| Crystal | System | Method | Remark | Result |
|---|---|---|---|---|
| clean Si(001)-2×1 with a lateral cell of four dimers | reaction SiHCl3(g) → SiHCl2* + Cl* (dissociative adsorption; the two halves go to the two atoms of one dimer) at whichever two nearby dimer atoms give the lowest path (bare Si and bare Si), 1.18 nm² supercell | transition-state theory on r²SCAN+rVV10 | this method missed its lab check on barriers | log10 of the reaction rate per free site in s⁻¹ from the gas at 1 Torr and 400 °C 2.4; log10 of the reaction rate per free site in s⁻¹ from the gas at 1 Torr and 600 °C 2.2; log10 of the reaction rate per free site in s⁻¹ from the gas at 1 Torr and 800 °C 2.0; log10 of the reaction rate per free site in s⁻¹ from the gas at 1 Torr and 1000 °C 2.0; log10 of the rate constant in s⁻¹ from the adsorbed state at 400 °C 10.8; log10 of the rate constant in s⁻¹ from the adsorbed state at 600 °C 11.0 |
| Si0.5Ge0.5(001) 2×1 surface with spectator H adatoms away from the reaction site, its in-plane lattice fixed to that of Si (−2.0% strain) | reaction SiH2Cl2(g) → SiH2Cl* + Cl* (dissociative adsorption) at the two atoms of one dimer (bare Si and bare Si), 2.36 nm² supercell | transition-state theory on ωB97M-V//r²SCAN+rVV10 | r2SCAN+rVV10 missed its lab check on barriers; one random arrangement of the alloy | log10 of the reaction rate per free site in s⁻¹ from the gas at 1 Torr and 400 °C 3.6; log10 of the reaction rate per free site in s⁻¹ from the gas at 1 Torr and 600 °C 3.1; log10 of the reaction rate per free site in s⁻¹ from the gas at 1 Torr and 800 °C 2.8; log10 of the reaction rate per free site in s⁻¹ from the gas at 1 Torr and 1000 °C 2.7; log10 of the rate constant in s⁻¹ from the adsorbed state at 400 °C 10.8; log10 of the rate constant in s⁻¹ from the adsorbed state at 600 °C 11.0 |
| F/NH-terminated a-Si3N4 (4.3 F/nm², 4.3 NH/nm²) | etch step (*N)SiF3 + H2O(g) → *NH + SiF3(OH)(g) (H2O breaking the last Si-N back bond; once the site has reacted with 2 HF), surface Si with pre-reaction bonds to F of 1.57, 1.57 and 1.58 Å and to N of 1.68 Å, of which the 1.68 Å one breaks, lateral cell area 1.16 nm² | transition-state theory on rev-vdW-DF2//r²SCAN+rVV10 | r2SCAN+rVV10 missed its lab check on barriers; a higher saddle may lie on the way; its edge-sharing tetrahedra may be unusually reactive; one patch of a glass that a learned potential made; one site of one small amorphous model; the reference surface relaxed to a lower form; the surface is metastable, as it has a lower form | log10 of the reaction rate per free site in s⁻¹ from the gas phase at 1 Torr and 25 °C -8.4; log10 of the reaction rate per free site in s⁻¹ from the gas phase at 1 Torr and 250 °C -4.1; log10 of the reaction rate per free site in s⁻¹ from the gas phase at 1 Torr and 600 °C -1.6; log10 of the rate constant in s⁻¹ for reaction from the adsorbed state at 25 °C -7.7; log10 of the rate constant in s⁻¹ for reaction from the adsorbed state at 250 °C 0.8; log10 of the rate constant in s⁻¹ for reaction from the adsorbed state at 600 °C 5.3 |
| (0001) surface of fluorinated α-Al2O3, 15.3 F atoms/nm² | ligand transfer F* + BBr3 → Br* + BFBr2, which hands Br to a top Al atom (originally bonded to 3 O and 3 F), 1.37 nm² supercell | transition-state theory on RPBE//r²SCAN+rVV10 | r2SCAN+rVV10 missed its lab check on barriers; a surface atom is also pulled from its site | log10 of the reaction rate per free site (s⁻¹) from the gas at 1 Torr and 150 °C -35.3; log10 of the reaction rate per free site (s⁻¹) from the gas at 1 Torr and 250 °C -28.3; log10 of the reaction rate per free site (s⁻¹) from the gas at 1 Torr and 350 °C -23.5 |
| AlN (11-20) surface, otherwise clean | reaction NH3(g) + H* → NH2* + H2(g) (exchange with a surface group; the molecule's H atom bonds to the surface group's H atom, and the rest of the molecule stays on the surface) at a surface Al atom, 1.07 nm² supercell | transition-state theory on r²SCAN+rVV10 | not checked against measurements; a higher saddle may lie on the way; the barrier may be largely the molecule's release from another site | log10 of the reaction rate per free site in s⁻¹ from the gas at 1 Torr and 1100 °C 3.8; log10 of the reaction rate per free site in s⁻¹ from the gas at 1 Torr and 1350 °C 3.6; log10 of the reaction rate per free site in s⁻¹ from the gas at 1 Torr and 1600 °C 3.5; log10 of the rate constant in s⁻¹ from the adsorbed state at 1100 °C 7.2; log10 of the rate constant in s⁻¹ from the adsorbed state at 1350 °C 8.2; log10 of the rate constant in s⁻¹ from the adsorbed state at 1600 °C 8.9 |
| hydrogen-passivated germanium (110) surface outside the reaction site | reaction SiH4(g) → SiH3* + H* (dissociative adsorption) at two bonded surface atoms (bare Ge and bare Ge), 1.36 nm² supercell | transition-state theory on rev-vdW-DF2//r²SCAN+rVV10 | r2SCAN+rVV10 missed its lab check on barriers | log10 of the reaction rate per free site in s⁻¹ from the gas at 1 Torr and 300 °C -3.2; log10 of the reaction rate per free site in s⁻¹ from the gas at 1 Torr and 400 °C -2.3; log10 of the reaction rate per free site in s⁻¹ from the gas at 1 Torr and 500 °C -1.6; log10 of the rate constant in s⁻¹ from the adsorbed state at 300 °C 4.1; log10 of the rate constant in s⁻¹ from the adsorbed state at 400 °C 5.2; log10 of the rate constant in s⁻¹ from the adsorbed state at 500 °C 6.0 |
| (110)-oriented InP with a clean surface | etch step *In + *PH2 + HCl(g) → *In-Cl + PH3(g) (HCl turning PH2 into PH3; once the site has reacted with 2 HCl), 1.47 nm² supercell | transition-state theory on r²SCAN+rVV10 | not checked against measurements; a higher saddle may lie on the way; the barrier may be largely the molecule's release from another site; the reference surface relaxed to a lower form | log10 of the reaction rate per free site (s⁻¹) from the gas at 1 Torr and 250 °C 2.9; log10 of the reaction rate per free site (s⁻¹) from the gas at 1 Torr and 600 °C 2.7; log10 of the rate constant (s⁻¹) from the adsorbed state at 25 °C 1.8; log10 of the rate constant (s⁻¹) from the adsorbed state at 250 °C 6.7; log10 of the rate constant (s⁻¹) from the adsorbed state at 600 °C 9.3 |
| OH-covered amorphous SiO2 (4.1 nm⁻²) | etch step (*O)3Si(OH) + HF(g) → (*O)2SiF(OH) + *OH (HF breaking the Si-O back bond, with a neighbouring group of the surface as the proton's relay), 1.45 nm² cell, Si site starting with 1.59, 1.61, 1.64 and 1.65 Å bonds to O | transition-state theory on HSE06-D3(BJ)//r²SCAN+rVV10 | r2SCAN+rVV10 missed its lab check on barriers; one patch of a glass that a learned potential made; one site of one small amorphous model; the surface is metastable, as it has a lower form | log10 of the reaction rate per free site (s⁻¹) from the gas at 1 Torr and 250 °C -2.4; log10 of the reaction rate per free site (s⁻¹) from the gas at 1 Torr and 600 °C -0.6; log10 of the rate constant (s⁻¹) from the adsorbed state at 25 °C -7.8; log10 of the rate constant (s⁻¹) from the adsorbed state at 250 °C 0.6; log10 of the rate constant (s⁻¹) from the adsorbed state at 600 °C 5.0 |
| otherwise H-terminated 4H-SiC(0001) with bilayer steps | reaction SiH2Cl2(g) → SiHCl2* + H* (dissociative adsorption) at two neighbouring atoms of a step's edge (bare C and bare C), 2.62 nm² supercell | transition-state theory on rev-vdW-DF2//r²SCAN+rVV10 | r2SCAN+rVV10 missed its lab check on barriers; a spin crossing wasn't calculated; its electronic state is in doubt | log10 of the reaction rate per free site in s⁻¹ from the gas at 1 Torr and 1100 °C 3.0; log10 of the reaction rate per free site in s⁻¹ from the gas at 1 Torr and 1350 °C 3.1; log10 of the reaction rate per free site in s⁻¹ from the gas at 1 Torr and 1600 °C 3.1 |
| (010) YF3 | ligand transfer F* + AlCl(CH3)2 → CH3* + AlFCl(CH3), which hands CH3 to a top Y atom (originally bonded to 8 F), 1.66 nm² supercell | transition-state theory on RPBE//r²SCAN+rVV10 | r2SCAN+rVV10 missed its lab check on barriers; a higher saddle may lie on the way; a lower path may exist; the products lie above the transition state | log10 of the reaction rate per free site (s⁻¹) from the gas at 1 Torr and 250 °C -12.6; log10 of the reaction rate per free site (s⁻¹) from the gas at 1 Torr and 350 °C -10.7; log10 of the rate constant (s⁻¹) from the adsorbed state at 150 °C -5.8; log10 of the rate constant (s⁻¹) from the adsorbed state at 250 °C -2.4; log10 of the rate constant (s⁻¹) from the adsorbed state at 350 °C 0.0 |
| Si0.75Ge0.25(001) 2×1, Cl-covered, strained to Si, −1.0% | reaction H2(g) + Cl* → H* + HCl(g) (exchange with a surface group; the two bonds swap partners) at a surface Si atom, 2.36 nm² supercell | transition-state theory on ωB97M-V//r²SCAN+rVV10 | not checked against measurements; one random arrangement of the alloy | log10 of the reaction rate per free site in s⁻¹ from the gas at 1 Torr and 400 °C -11.4; log10 of the reaction rate per free site in s⁻¹ from the gas at 1 Torr and 600 °C -7.8; log10 of the reaction rate per free site in s⁻¹ from the gas at 1 Torr and 800 °C -5.5; log10 of the reaction rate per free site in s⁻¹ from the gas at 1 Torr and 1000 °C -3.9 |
| clean Cu(100) surface | etch step NF3(g) → F (on 2 Cu) + NF2 (on 3 Cu) (NF3 breaking its N-F bond), 1.01 nm² supercell | transition-state theory on r²SCAN+rVV10 | not checked against measurements | log10 of the reaction rate per free site (s⁻¹) from the gas at 1 Torr and 25 °C 4.4; log10 of the reaction rate per free site (s⁻¹) from the gas at 1 Torr and 250 °C 3.6; log10 of the reaction rate per free site (s⁻¹) from the gas at 1 Torr and 600 °C 3.5; log10 of the rate constant (s⁻¹) from the adsorbed state at 25 °C 10.8; log10 of the rate constant (s⁻¹) from the adsorbed state at 250 °C 11.7; log10 of the rate constant (s⁻¹) from the adsorbed state at 600 °C 12.2 |
| fluorinated monoclinic HfO2(-111), with 18.3 F per nm² | ligand transfer F* + NbCl5 → Cl* + NbFCl4, which hands Cl to a top Hf atom (originally bonded to 5 F and 3 O), 1.31 nm² cell | transition-state theory on rev-vdW-DF2//r²SCAN+rVV10 | r2SCAN+rVV10 missed its lab check on barriers; a higher saddle may lie on the way; the products lie above the transition state; the starting site has a lower form; the surface is metastable, as it has a lower form | log10 of the reaction rate per free site (s⁻¹) from the gas at 1 Torr and 150 °C -4.4; log10 of the reaction rate per free site (s⁻¹) from the gas at 1 Torr and 250 °C -3.7; log10 of the reaction rate per free site (s⁻¹) from the gas at 1 Torr and 350 °C -3.2; log10 of the rate constant (s⁻¹) from the adsorbed state at 150 °C 3.3; log10 of the rate constant (s⁻¹) from the adsorbed state at 250 °C 5.0; log10 of the rate constant (s⁻¹) from the adsorbed state at 350 °C 6.1 |
| (100)-oriented NiO with a clean surface | etch step *Ni + *OH + HCl(g) → *Ni-Cl + H2O(g) (HCl turning OH into H2O; once the site has reacted with 1 HCl), 1.38 nm² supercell | transition-state theory on RPBE//r²SCAN+rVV10 | not checked against measurements; a barrierless path may exist; no Hubbard U | log10 of the reaction rate per free site (s⁻¹) from the gas at 1 Torr and 25 °C -3.7; log10 of the reaction rate per free site (s⁻¹) from the gas at 1 Torr and 250 °C -0.9; log10 of the reaction rate per free site (s⁻¹) from the gas at 1 Torr and 600 °C 0.7 |
| a-InGaZnO4 surface, OH coverage 6.9 nm⁻² | reaction O-ZrCl3* + H2O → O-ZrCl2(OH)* + HCl (co-reactant's ligand exchange; following O-H* + ZrCl4 → O-ZrCl3* + HCl; the grafted Zr is bonded to one O and one OH of the surface), 1.16 nm² supercell | transition-state theory on ωB97M-V//r²SCAN+rVV10 | r2SCAN+rVV10 missed its lab check on barriers; a higher saddle may lie on the way; one patch of a glass that a learned potential made; other bonds change too; the products lie above the transition state; the reference surface relaxed to a lower form | log10 of the reaction rate per free site in s⁻¹ from the gas at 1 Torr and 200 °C 1.3; log10 of the reaction rate per free site in s⁻¹ from the gas at 1 Torr and 300 °C 1.7; log10 of the reaction rate per free site in s⁻¹ from the gas at 1 Torr and 400 °C 2.0; log10 of the rate constant in s⁻¹ from the adsorbed state at 100 °C 0.8; log10 of the rate constant in s⁻¹ from the adsorbed state at 200 °C 3.5; log10 of the rate constant in s⁻¹ from the adsorbed state at 300 °C 5.3 |